monoclinic LiCuAl10O16 (space group P2/m); HSEsol (remark: doubtful: it includes the strain energy of another functional's geometry); mixing energy relative to LiAl5O8 and CuAl5O8 in the Pmna structure: 2.774 meV per atom